r²SCAN predicts that monoclinic praseodymium niobate (at 600 K) has a lattice contribution to the thermal conductivity of 2.0 W m⁻¹ K⁻¹, a monoisotopic lattice thermal conductivity of 2.0 W m⁻¹ K⁻¹, a lattice thermal conductivity at a grain size of 100 nm of 1.8 W m⁻¹ K⁻¹, a lattice thermal diffusivity α_L of 0.72 mm²/s, a C_V per unit volume of 2.80 MJ/(m³ K) and an anharmonic linewidth/frequency (heat-capacity-weighted, %) of 6.3.